Computed values

Pb2Si2CGe3 (Cmm2, orthorhombic)
functional: LDA
formation energy: 0.46 eV/atom

Hf4IrRhCo2 intermetallic (Amm2, orthorhombic)
functional: MACE-MPA-0 (machine-learned potential)
lowest zone-center optical phonon frequency (negative if imaginary): 39.58 1/cm

Ag4C4N4Te3S (Pm, monoclinic), +4.5% biaxial strain parallel to (001), zero out-of-plane strain
functional: r²SCAN
median of the optical transition energies: 5.624 eV

Ni2CuIn5 (Imm2)
functional: r²SCAN
density of states within about 0.2 eV of the Fermi energy: 0.458 states/eV per atom

rhombohedral LAO (R-3c, rhombohedral), biaxially strained by +2% in the (10-10) plane
functional: HSE06
computed band gap Eg: 5.33 eV
expt.: unstrained LaAlO3 (perovskite, R-3c): band gap 5.6 eV

BSiSbN4 (R3)
functional: HSE06
mean atomic volume: 14.5 Å3/atom

lithium zirconium cobalt silicide (LiZrCoSi) (F-43m, cubic), fixed LiZrIrSi cell
functional: LDA (VWN)
net magnetic moment μ: 0.00 μB per atom

CoNi3 intermetallic (P4/nmm, tetragonal)
functional: r²SCAN
polycrystalline transverse sound velocity: 3.434 km/s
elastic Debye temperature θD: 519.6 K

V3HfCN3 (P4/mmm, tetragonal)
functional: r²SCAN
formation energy: -1.12 eV/atom

scheelite lutetium orthovanadate, [001], [100] shear strain component = +0.75%
functional: HSE06
computed band gap Eg: 4.14 eV
expt.: unstrained LuVO4 (I41/amd): band gap 3.8 eV (single crystal)

UO3 (uranium(VI) oxide) (Pm-3m, cubic)
functional: GGA-PBEsol
ΔE (vs. P212121 phase): -36.99 meV per atom

Zr2WTi2C5 (R-3m), R-3m order with 25% unlike pairs
functional: GGA-PBEsol
density of states within about 0.4 eV of the Fermi energy: 0.258 states/eV per atom
Hill shear modulus: 193.9 GPa
Hill-averaged Young's modulus: 470.8 GPa
elastic tensor component C11: 525.4 GPa
elastic tensor component C12: 134.1 GPa
elastic tensor component C13: 161.0 GPa

indium aluminum phosphide (In5AlP6) (C2/m, monoclinic)
functional: PET-MAD-S 1.6 (machine-learned potential)
Hill shear modulus: 45.90 GPa
Hill-averaged Young's modulus: 114.1 GPa
Poisson's ratio (Voigt–Reuss–Hill average): 0.243
polycrystalline P-wave velocity: 4.975 km/s
polycrystalline transverse sound velocity: 2.898 km/s
elastic Debye temperature θD: 353.1 K

lithium neptunium oxide (Li4NpO5) (I4/m, tetragonal)
functional: r²SCAN
elastic tensor component C44: 68.37 GPa
maximum spin magnetic moment on a single atom: 0.961 Bohr magnetons
Poisson's ratio (Voigt–Reuss–Hill average): 0.232
polycrystalline P-wave velocity: 5.382 km/s
polycrystalline transverse sound velocity: 3.181 km/s
elastic Debye temperature θD: 490.7 K

yttrium lutetium nitride (YLuN2) (P-3m1, trigonal), biaxially strained by +2.4% in the (0001) plane
functional: HSE06
perpendicular strain ε⊥ along the (0001) normal: -1.048 %

Nb2Co2SiGe (P-4m2, tetragonal)
functional: MS-PBEl
electron effective mass m*: 0.24 m0

Sr3ScPt4 (P4/mmm)
functional: GGA-PBEsol
remark: doubtful
density of states within about 0.2 eV of the Fermi energy: 0.425 states/eV per atom

molybdenum indium gallium oxide (Mo2InGaO8) (Imm2, orthorhombic), at 5 gigapascals
functional: PET-OMat-S (machine-learned potential)
mean atomic volume: 11.4 Å3/atom

MnNi2Ga intermetallic (P4/mmm, tetragonal)
functional: HISS
net magnetic moment μ: 1.23 μB per atom
expt.: MnNi2Ga (Fm-3m): saturation moment per atom 1.04 μB

La3Y5ScGa6 intermetallic (F222, orthorhombic)
functional: MACE-MPA-0 (machine-learned potential)
formation energy: -0.44 eV/atom

Mo6InSi (P4/mmm)
functional: r²SCAN
bulk modulus B0: 231 GPa

Pb3CdSSe3 (P4mm, tetragonal)
functional: PET-OMat-S (machine-learned potential)
remark: without LO-TO splitting
highest phonon wavenumber at q = 0 (without LO–TO splitting): 163 1/cm

AgY3As2Te2 (P-4m2, tetragonal)
functional: r²SCAN
formation energy: -1.12 eV/atom

IrSe2 (iridium diselenide) (P42/mnm, tetragonal)
functional: GGA-PBEsol
formation energy: -0.07 eV/atom

InAl2GaP3Sb (Imm2, orthorhombic)
functional: PET-OMat-S (machine-learned potential)
formation energy: -0.31 eV/atom

CoNiGa2 intermetallic (P4/mmm, tetragonal), ordered, space group P4/mmm, 11% unlike pairs
functional: vdW-DF
net magnetic moment μ: 0.03 μB per atom

Nb8Fe intermetallic (Fmmm, orthorhombic)
functional: GFN1-xTB (tight binding)
lowest zone-center optical phonon frequency (negative if imaginary): -46.07 1/cm

barium yttrium zirconium oxide (Ba2YZrO6) (C2/m, monoclinic), biaxially strained by +1.5% in the (010) plane
functional: MACE-MPA-0 (machine-learned potential)
mean atomic volume: 16.7 Å3/atom

magnesium iridium oxide (Mg3IrO6) (R-3, rhombohedral), biaxially strained by +1% in the (0001) plane
functional: MACE-MPA-0 (machine-learned potential)
ΔE vs. the undeformed cell: 1.370 meV per atom
mean in-plane normal stress in the tension-positive convention: 1.936 GPa

C16H8N2 (P-1, triclinic)
functional: LDA
directional harmonic mean hole mass ⟨1/mh*⟩⁻¹: 2.906 m0

Zr3VCN3 (P4/mmm), on the lattice of Zr3HfCN3
functional: GGA-PBEsol
net magnetic moment μ: 0.18 μB per atom

LiAgHgSiTe4 (Pc, monoclinic)
functional: M11
computed band gap Eg: 5.28 eV